Computed values

crystal & space group & theory & magnetic moment per atom [μ_B/atom] \\
\hline
CsNdS2 & P63/mmc & HSE06 hybrid DFT & 0.75 \\